DFT results

- Cs₄PdPtTe₄ (No. 12): r²SCAN density 5.727 g/cm³, mean distance to the nearest neighbour 3.134 Å, lattice constant a 12.03 Å, lattice constant b 8.447 Å, lattice constant c 8.145 Å, β of the conventional cell 109.7 °
- SnSiO4 (P63mc): HSE density 2.642 g/cm³, mean distance to the nearest neighbour 1.655 Å, lattice constant a 5.726 Å, lattice constant c 9.335 Å, mean distance from Si to its 4 nearest neighbours 1.607 Å, mean distance from Sn to its 4 nearest neighbours 1.898 Å
- Ba₂CaCdTi₂Se₈ (No. 6): GGA-PBEsol density 4.985 g/cm³, mean distance to the nearest neighbour 2.541 Å, lattice constant a 6.538 Å, lattice constant b 7.001 Å, lattice constant c 8.797 Å, β of the conventional cell 107.2 °
- Ta₃Nb₂Mo (No. 65): r²SCAN density 12.99 g/cm³, mean distance to the nearest neighbour 2.767 Å, lattice constant a 3.277 Å, lattice constant b 13.73 Å, lattice constant c 4.686 Å, mean distance from Nb to its 8 nearest neighbours 2.831 Å